## fluorite-type silicon dioxide (Fm-3m, #225)
PET-MAD-S 1.6 (machine-learned potential) results
relative energy E_rel (reference: C2/c structure): 1340 meV/atom

## ilmenite-type lithium tantalate
r2SCAN results
remark: doubtful: it includes the strain energy of another functional's geometry
relative energy E_rel (reference: C2/c structure): -18.06 meV/atom